Simulation summary

Compound, Space group, Functional, Result
F8MoRb3, No. 36, HSE, calculated band gap 2.2 eV
orthorhombic antiperovskite Ba3GeO, -, r2SCAN+rVV10, formation energy -1.6 eV per atom
Al2S3SeZn, No. 1, r²SCAN, average Bader volume of Zn 13.6 Å³; average Bader volume of Al 5.5 Å³; average Bader volume of Se 34.2 Å³; average Bader volume of S 31.1 Å³
AlGePSr2, No. 11, r2SCAN+rVV10, formation energy -0.9 eV per atom